DFT results

Within r2SCAN+U, YVF7 [P21/c] (at 300 K) is found to have a phonon frequency below which 50% of the heat is carried for a grain size of 100 nm of 59 cm⁻¹ and a phonon frequency below which 90% of the heat is carried for a grain size of 100 nm of 482 cm⁻¹.
magnesium telluride (MgTe) [P63/m] (temperature: 300 K) was studied in r2SCAN+rVV10, where its phonon frequency below which 50% of the heat is carried for a grain size of 100 nm equals 38 cm⁻¹ and its phonon frequency below which 90% of the heat is carried for a grain size of 100 nm equals 108 cm⁻¹.
Within r²SCAN, rubidium dodecahydro-closo-dodecaborate (Rb2B12H12) [Fm-3] (temperature: 300 K) is found to have a phonon frequency below which 50% of the heat is carried for a grain size of 100 nm of 40 cm⁻¹ and a phonon frequency below which 90% of the heat is carried for a grain size of 100 nm of 75 cm⁻¹.
Within r²SCAN, HfO8Sr6 [Fm-3m] (temperature: 300 K) is found to have a phonon frequency below which 50% of the heat is carried for a grain size of 100 nm of 77 cm⁻¹ and a phonon frequency below which 90% of the heat is carried for a grain size of 100 nm of 195 cm⁻¹.
Ba4Mn2O7 [Cmce] (at 600 K) was studied in r2SCAN+U, where its phonon frequency below which 50% of the heat is carried for a grain size of 100 nm equals 58 cm⁻¹ and its phonon frequency below which 90% of the heat is carried for a grain size of 100 nm equals 222 cm⁻¹.
Ga2S2Se [Cc] (temperature: 600 K) was studied in r²SCAN, where its phonon frequency below which 50% of the heat is carried for a grain size of 100 nm equals 48 cm⁻¹ and its phonon frequency below which 90% of the heat is carried for a grain size of 100 nm equals 89 cm⁻¹.
Within r²SCAN, Ca4GeP4 [P42/nmc] (temperature: 600 K) is found to have a phonon frequency below which 50% of the heat is carried for a grain size of 100 nm of 60 cm⁻¹ and a phonon frequency below which 90% of the heat is carried for a grain size of 100 nm of 167 cm⁻¹.
Within r2SCAN+rVV10, BiCaLi [Pnma] (temperature: 300 K) is found to have a phonon frequency below which 50% of the heat is carried for a grain size of 100 nm of 46 cm⁻¹ and a phonon frequency below which 90% of the heat is carried for a grain size of 100 nm of 81 cm⁻¹.
Within r²SCAN, AgAlO8Si3 [P-1] (temperature: 300 K) is found to have a phonon frequency below which 50% of the heat is carried for a grain size of 100 nm of 205 cm⁻¹ and a phonon frequency below which 90% of the heat is carried for a grain size of 100 nm of 577 cm⁻¹.
Ca2P2Sr [P-3m1] (temperature: 300 K) was studied in r2SCAN+rVV10, where its phonon frequency below which 50% of the heat is carried for a grain size of 100 nm equals 76 cm⁻¹ and its phonon frequency below which 90% of the heat is carried for a grain size of 100 nm equals 241 cm⁻¹.
Within r2SCAN+rVV10, MoO2F2 [Cmcm] (at 600 K) is found to have a phonon frequency below which 50% of the heat is carried for a grain size of 100 nm of 123 cm⁻¹ and a phonon frequency below which 90% of the heat is carried for a grain size of 100 nm of 913 cm⁻¹.
double perovskite La2O6PtZn (temperature: 600 K) was studied in r²SCAN, where its phonon frequency below which 50% of the heat is carried for a grain size of 100 nm equals 61 cm⁻¹ and its phonon frequency below which 90% of the heat is carried for a grain size of 100 nm equals 276 cm⁻¹.
AgInMg2Se4 [Cm] (temperature: 300 K) was studied in r2SCAN+rVV10, where its phonon frequency below which 50% of the heat is carried for a grain size of 100 nm equals 59 cm⁻¹ and its phonon frequency below which 90% of the heat is carried for a grain size of 100 nm equals 101 cm⁻¹.
Within r²SCAN, AsLi2NaO4 [Pmn21] (temperature: 300 K) is found to have a phonon frequency below which 50% of the heat is carried for a grain size of 100 nm of 83 cm⁻¹ and a phonon frequency below which 90% of the heat is carried for a grain size of 100 nm of 269 cm⁻¹.
neodymium disulfide (NdS2) [P21/c] (temperature: 600 K) was studied in r²SCAN, where its phonon frequency below which 50% of the heat is carried for a grain size of 100 nm equals 63 cm⁻¹ and its phonon frequency below which 90% of the heat is carried for a grain size of 100 nm equals 145 cm⁻¹.
Within r2SCAN+U, FeO11P3 [C2/c] (temperature: 600 K) is found to have a phonon frequency below which 50% of the heat is carried for a grain size of 100 nm of 56 cm⁻¹ and a phonon frequency below which 90% of the heat is carried for a grain size of 100 nm of 244 cm⁻¹.
Within r2SCAN+rVV10, As4BaSr [Pm] (temperature: 300 K) is found to have a phonon frequency below which 50% of the heat is carried for a grain size of 100 nm of 56 cm⁻¹ and a phonon frequency below which 90% of the heat is carried for a grain size of 100 nm of 109 cm⁻¹.
CdHgS2 [R3m] (temperature: 300 K) was studied in r2SCAN+rVV10, where its phonon frequency below which 50% of the heat is carried for a grain size of 100 nm equals 53 cm⁻¹ and its phonon frequency below which 90% of the heat is carried for a grain size of 100 nm equals 119 cm⁻¹.
CuVF6 [P-1] (at 300 K) was studied in r²SCAN, where its phonon frequency below which 50% of the heat is carried for a grain size of 100 nm equals 73 cm⁻¹ and its phonon frequency below which 90% of the heat is carried for a grain size of 100 nm equals 356 cm⁻¹.
AlS3Si [P-31m] (temperature: 600 K) was studied in r2SCAN+rVV10, where its phonon frequency below which 50% of the heat is carried for a grain size of 100 nm equals 93 cm⁻¹ and its phonon frequency below which 90% of the heat is carried for a grain size of 100 nm equals 192 cm⁻¹.
Within r²SCAN, FO4SeY [C2/m] (temperature: 300 K) is found to have a phonon frequency below which 50% of the heat is carried for a grain size of 100 nm of 69 cm⁻¹ and a phonon frequency below which 90% of the heat is carried for a grain size of 100 nm of 302 cm⁻¹.
Within r²SCAN, CdMg3O4 [Cmmm] (temperature: 600 K) is found to have a phonon frequency below which 50% of the heat is carried for a grain size of 100 nm of 119 cm⁻¹ and a phonon frequency below which 90% of the heat is carried for a grain size of 100 nm of 388 cm⁻¹.
Within r²SCAN, Ba6Nb4O18Sn [R-3m] (temperature: 300 K) is found to have a phonon frequency below which 50% of the heat is carried for a grain size of 100 nm of 63 cm⁻¹ and a phonon frequency below which 90% of the heat is carried for a grain size of 100 nm of 306 cm⁻¹.
Bi2PdRuZr2 [I-42d] (temperature: 300 K) was studied in r²SCAN, where its phonon frequency below which 50% of the heat is carried for a grain size of 100 nm equals 59 cm⁻¹ and its phonon frequency below which 90% of the heat is carried for a grain size of 100 nm equals 102 cm⁻¹.
AsCa3Cl3 [Pm-3m] (temperature: 600 K) was studied in r2SCAN+rVV10, where its phonon frequency below which 50% of the heat is carried for a grain size of 100 nm equals 92 cm⁻¹ and its phonon frequency below which 90% of the heat is carried for a grain size of 100 nm equals 168 cm⁻¹.
Ge8Pd21 [I41/a] (temperature: 300 K) was studied in r²SCAN, where its phonon frequency below which 50% of the heat is carried for a grain size of 100 nm equals 30 cm⁻¹ and its phonon frequency below which 90% of the heat is carried for a grain size of 100 nm equals 123 cm⁻¹.
Within r2SCAN+rVV10, CsNaS [P4/nmm] (temperature: 300 K) is found to have a phonon frequency below which 50% of the heat is carried for a grain size of 100 nm of 42 cm⁻¹ and a phonon frequency below which 90% of the heat is carried for a grain size of 100 nm of 166 cm⁻¹.
Within r2SCAN+U, CrMoO6V2 [R3] (temperature: 300 K) is found to have a phonon frequency below which 50% of the heat is carried for a grain size of 100 nm of 120 cm⁻¹ and a phonon frequency below which 90% of the heat is carried for a grain size of 100 nm of 253 cm⁻¹.
Within r2SCAN+U, CaVF4 [C2/c] (at 300 K) is found to have a phonon frequency below which 50% of the heat is carried for a grain size of 100 nm of 86 cm⁻¹ and a phonon frequency below which 90% of the heat is carried for a grain size of 100 nm of 283 cm⁻¹.
AgCuIn2Se4 [I-42m] (temperature: 300 K) was studied in r2SCAN+rVV10, where its phonon frequency below which 50% of the heat is carried for a grain size of 100 nm equals 43 cm⁻¹ and its phonon frequency below which 90% of the heat is carried for a grain size of 100 nm equals 94 cm⁻¹.
Within r²SCAN, α-AlBaCaF7 (temperature: 300 K) is found to have a phonon frequency below which 50% of the heat is carried for a grain size of 100 nm of 51 cm⁻¹ and a phonon frequency below which 90% of the heat is carried for a grain size of 100 nm of 211 cm⁻¹.
AgO2Yb [R-3m] (temperature: 600 K) was studied in r²SCAN, where its phonon frequency below which 50% of the heat is carried for a grain size of 100 nm equals 89 cm⁻¹ and its phonon frequency below which 90% of the heat is carried for a grain size of 100 nm equals 192 cm⁻¹.